a-Al2O3 (7.2 OH/nm²), surface Al atom (bonded to 5 O, and to S of the adsorbate; 2.0 Å below the adsorbate-free surface's top heavy atom) beside intact adsorbed MeSH, coverage 0.90 per nm²; HSE06 ΔSCF on r²SCAN+rVV10 geometries (remark: its lab check passed, but had no case like this; one small patch, and a learned potential made the glass; the surface is metastable, as it has a lower form); EB(Al 2p3/2) − EB(substrate Al 2p3/2) 0.64 eV